Simulation summary

Crystal & Symmetry & Functional & Computed band gap [eV] & experimental value \\
\hline
α-quartz GeO2 & P3221 & GW (G0W0@PBE) & 5.97 & band gap = 6.6 eV (hexagonal, quartz type) \\